Simulation summary

Within r²SCAN+rVV10, Mg2CdZn3Te6 (P3m1) (remark: doubtful: it includes the strain energy of another functional's geometry) is found to have a formation energy of -0.48 eV/atom.

NaCaSb (F-43m) was studied in PET-OMat-S (machine-learned potential), where its directionally averaged lattice thermal conductivity κ_L at 300 K equals 4.129 W m⁻¹ K⁻¹ and its isotopically pure lattice thermal conductivity κ_pure at 300 K, averaged over x, y and z equals 4.155 W m⁻¹ K⁻¹.